Compound, Symmetry, Theory, Energy relative to the rocksalt structure [meV/atom]
wurtzite MgO, P63mc, r²SCAN, 114.1